DFT results

[r2SCAN] amorphous In-Zn oxide (In:Zn = 1:2), O atom (bonded to 2 In and 2 Zn; 3.04 Å from the defect) at an O vacancy with one H 2.9 Å away (charge -1; as H on metal; the missing O was bonded to 1 In and 3 Zn; the metals nearest to the vacant site are Zn at 1.5 Å, Zn at 1.6 Å, Zn at 1.9 Å, In at 2.7 Å and In at 2.9 Å) (remark: such values missed their lab check; a learned potential made the glass; metals trap two of the electrons, and in HSE06 such forms are almost never as stable as charge +1): quadrupole coupling C_Q of ¹⁷O = -3.89 MHz, field-gradient asymmetry η = 0.22
[HSE06 on r²SCAN geometries] amorphous InGaZnO_x (In/Ga/Zn molar ratio 1/1/2), O atom (neighbours Ga at 1.86 Å (which has 4 O), Zn at 2.07 Å (4 O), Zn at 2.19 Å (4 O), In at 2.20 Å (5 O); 2.89 Å from the defect) at an O vacancy (charge 0; the missing O was bonded to 1 In, 1 Ga and 2 Zn; nearest metals Zn at 1.8 Å, In at 1.9 Å, Zn at 1.9 Å, Ga at 2.5 Å and Zn at 3.4 Å) (remark: such values missed their lab check; a learned potential made the glass): quadrupole coupling C_Q of ¹⁷O = -2.74 MHz, field-gradient asymmetry η = 0.57
[LAK on r²SCAN geometries] amorphous InGaZnO_x (In/Ga/Zn molar ratio 2/3/1), O atom (bonded to 1 In and 2 Ga; 3.34 Å from the defect) at an O vacancy (charge +2; the missing O was bonded to 2 Ga and 1 Zn; nearest metals Zn at 2.2 Å, In at 2.5 Å, Ga at 2.7 Å, Ga at 3.0 Å and Zn at 3.2 Å) (remark: such values missed their lab check; a learned potential made the glass): quadrupole coupling C_Q of ¹⁷O = 4.49 MHz
[r2SCAN] amorphous indium gallium oxide with an atomic In:Ga ratio of 3:1, O atom (bonded to 3 In and 1 Ga; 3.28 Å from the defect) at an O vacancy (charge 0; the missing O was bonded to 2 In and 1 Ga; nearest metals In at 1.9 Å, In at 2.1 Å, Ga at 2.1 Å, In at 3.4 Å and In at 3.5 Å) (remark: such values missed their lab check; a learned potential made the glass; it may ionize in a larger cell): quadrupole coupling C_Q of ¹⁷O = -2.95 MHz, field-gradient asymmetry η = 0.60
[HSE06 on r²SCAN geometries] amorphous indium zinc oxide with an atomic In:Zn ratio of 1:5, O atom (bonded to 1 In and 3 Zn; 3.77 Å from the defect) at interstitial H (charge -1; as a hydroxyl; nearest metals Zn at 2.3 Å, Zn at 2.3 Å, Zn at 2.5 Å, Zn at 2.5 Å and In at 2.6 Å) (remark: such values missed their lab check; a learned potential made the glass; it may ionize in a larger cell; metals trap two of the electrons, and in HSE06 such forms are almost never as stable as charge +1): quadrupole coupling C_Q of ¹⁷O = -1.26 MHz
[LAK on r²SCAN geometries] amorphous In-Ga-Zn oxide (In:Ga:Zn = 2:1:2), O atom (bonded to 1 In and 3 Zn at 1.94 to 2.14 Å), defect-free, quenched sample 7 (remark: such values missed their lab check; a learned potential made the glass): quadrupole coupling C_Q of ¹⁷O = -3.07 MHz
[LAK on r²SCAN geometries] amorphous InGaZnO_x (In/Ga/Zn molar ratio 4/1/1), O atom (bonded to 2 In and 1 Zn; 3.99 Å from the defect) at an O vacancy (charge +2; the missing O was bonded to 4 In; nearest metals In at 2.2 Å, In at 2.5 Å, In at 2.5 Å, In at 2.6 Å and In at 3.1 Å) (remark: such values missed their lab check; a learned potential made the glass): quadrupole coupling C_Q of ¹⁷O = 5.32 MHz
[r²SCAN with semicore states] amorphous InGaZnO_x (In/Ga/Zn molar ratio 3/2/1), O atom (bonded to 2 In, 1 Ga and 1 Zn at 1.83 to 2.23 Å), defect-free, quenched sample 7 (remark: such values missed their lab check; a learned potential made the glass; the sign means little, as η is near 1): quadrupole coupling C_Q of ¹⁷O = 2.23 MHz